Within r2SCAN, interstitial C at the (8 -9 1 12)/(3 2 -5 -18) asymmetric grain boundary (64°) of hcp Ru (site ranked 2 of 106 from the most stable by a learned potential, 0.8 solute atoms per nm²) (remark: not checked against measurements) is found to have a segregation energy vs. lowest-energy bulk site in Ru (E_seg < 0: bound) of -1.48 eV.